DFT results

LaLuTa2O8 in P2, Hf substituting for Ta (site 2 of 2), 1 in 4 / DFT (r2SCAN) / total spin moment m_s of the cell 1 Bohr magnetons / maximum local spin moment 0.322 Bohr magnetons
4H-SiC in P63mc, Nb substituting for Si (site 1 of 2), 1 in 16 / DFT (PBEsol) (remark: doubtful: the moment doesn't fit the electron count, so bands are partly filled on this k-mesh) / total spin moment m_s of the cell 0.873 Bohr magnetons / maximum local spin moment 0.466 Bohr magnetons